Simulation summary

amorphous gallium-zinc oxide (1:1 Ga:Zn), 90 O atoms, melt-quench model no. 4, without defects by r2SCAN (remark: such values missed their lab check; a learned potential made the glass) => mean size of the quadrupole coupling C_Q of ¹⁷O (over all) 4.13 MHz, mean size of the quadrupole coupling C_Q of ¹⁷O (over the 54 bonded to 3 metals) 4.99 MHz, mean size of the quadrupole coupling C_Q of ¹⁷O (over the 36 bonded to 4 metals) 2.84 MHz
Ge–O bond cleavage in GeF₃-OSiH₃ (a cluster model of SiGe oxide) by HF in aqueous solution, with 3 extra explicit water molecules and 1 M etchant, via an associative route by LC-ωPBE-D3(BJ)/SMD//B3LYP-D4 (remark: this method missed its lab check) => Gibbs energy of the first intermediate relative to the separated reactants (adduct, 25 °C) -21.8 kJ/mol, Gibbs energy of the second transition state relative to the separated reactants (Ge-O forms and H transfer, 25 °C) -13.6 kJ/mol
bare m-ZrO₂(1̄11) surface, surface Zr atom (bonded to 6 O and H; 1.1 Å below the adsorbate-free surface's top heavy atom) beside intact adsorbed SiH3(NiPr2), areal coverage of 0.75 per square nanometer by PBEsol ΔSCF on r2SCAN+rVV10 geometries (remark: its lab check passed, but had no case like this; less sure for a transition metal in a compound) => core-level Zr 3d5/2 binding-energy shift (relative to the substrate's own line) -0.01 eV
amorphous Si3N4 with 4.3 NH2 and 4.3 NH per nm², band of the antisymmetric N-H stretch of weakly hydrogen-bonded NH2 bonded to Si (one mode per cell) at the reacting site after the step N-H* + SiMe3(NMe2) → N-SiMe3* + HNMe2, 1.2 nm² cell by PBEsol (remark: such values missed their lab check in r2SCAN+rVV10; one small patch, and a learned potential made the glass; the product may have lower forms) => harmonic wavenumber 3427 cm-1
the aqueous cleavage of the Sc-O bond of ScCl2(H2O)-OSc(OH)2(H2O) (a cluster model of Sc2O3) by HF2⁻, 3 further explicit waters, etchant at 1 mol/L, a path on which the metal first binds the new group by B3LYP-D4/C-PCM (remark: this method missed its lab check; the metal has fewer neighbors than in many solids, so may react far more easily than its film; the metal may hold too few waters; ωB97M-V's barriers on metals are below measured ones; forms with a further bridge, which can be much lower, were left out) => Gibbs energy rise at 25 °C (between the two points that set ωB97M-V's barrier) 48.1 kJ/mol
a-InGaZnO (In:Ga:Zn = 1:1:4), O atom (bonded to 4 Zn; 3.71 Å from the defect) at an O vacancy holding one H (charge +1; as H on metal; the missing O was bonded to 1 Ga and 2 Zn; nearest metals Ga at 1.8 Å, Zn at 2.1 Å, Zn at 2.8 Å, Zn at 3.2 Å and Zn at 3.3 Å) by r2SCAN (remark: such values missed their lab check; a learned potential made the glass) => quadrupole coupling C_Q of ¹⁷O -2.20 MHz, field-gradient asymmetry η 0.16
amorphous gallium-zinc oxide (2:1 Ga:Zn), Ga atom (bonded to 4 O; 3.25 Å from the defect) (the higher in coupling of 2 such) at an O vacancy holding two H (charge 0; as two H on metals; the missing O was bonded to 2 Ga and 1 Zn; nearest metals Ga at 2.0 Å, Zn at 2.0 Å, Ga at 2.3 Å, Ga at 3.2 Å and Ga at 3.2 Å) by r2SCAN (remark: such values missed their lab check; a learned potential made the glass) => quadrupole coupling C_Q of ⁷¹Ga 24.3 MHz, field-gradient asymmetry η 0.59
a Si dangling bond (backed by two Si and one O) with added H near the interface of Al-doped HfO2/SiO2 on Si(001), 0.5 Å into the Si from interface 4, the lower (001) face of Si against SiO2 by r2SCAN (remark: one site in one model; a lower structure may be missing; the same calculation in HSE06 missed its lab check) => binding energy (positive if bound) relative to a free H atom (charge 0 before and after) 3.66 eV, binding energy (positive if bound) relative to a free H atom (Fermi level at the VBM of Si) 3.66 eV, binding energy (positive if bound) relative to a free H atom (Fermi level at mid-gap of Si) 3.66 eV, binding energy (positive if bound) relative to a free H atom (Fermi level at the CBM of Si) 3.66 eV